- RbCdF3 (Pm-3m), on the lattice of CsCdF3: LDA lowest zone-center optical phonon frequency (negative if imaginary) 51.06 1/cm
- MnZnOS (P3m1), -1.5% uniaxial strain along [0001]: SevenNet-l3i5 (machine-learned potential) lowest zone-center optical phonon frequency (negative if imaginary) 78.28 1/cm